| Crystal | Method | Remark | Ideal brittle fracture energy of the perfect lattice on the GB planes [J m⁻²] |
|---|---|---|---|
| Σ13 [-111] STGB with a (431) boundary plane in FCC Au | r²SCAN | not checked against measurements | 2.12 |
| Σ9 [1-10] (5 5 11)/(1 1 13) ATGB in fcc Al | r²SCAN | not checked against measurements | 2.18 |
| the Σ67 (337)[1-10] symmetric tilt grain boundary in diamond-cubic Ge | r²SCAN | not checked against measurements | 2.41 |
| Σ7 (321)[-111] symmetric tilt grain boundary in bcc Fe | r²SCAN | not checked against measurements | 5.21 |
| (10-14) twin grain boundary in WC-structure MoP | r²SCAN | not checked against measurements | 5.60 |
| Σ19 (331) twin boundary in B20 CoSi | r²SCAN | not checked against measurements | 4.74 |
| Σ99 (7 7 10)[1-10] symmetric tilt grain boundary in bcc Ta | r²SCAN | not checked against measurements | 5.93 |
| (011) twin boundary in the monoclinic phase of ZrO2 | r²SCAN | not checked against measurements | 3.16 |
| Σ61 (650)[001] symmetric tilt grain boundary in diamond-cubic Si | r²SCAN | not checked against measurements | 3.39 |
| Σ7 (41-50) twin boundary in WC-type TaN | r²SCAN | not checked against measurements | 6.55 |
| (31-43) twin boundary in A3 Ti | r²SCAN | not checked against measurements | 4.17 |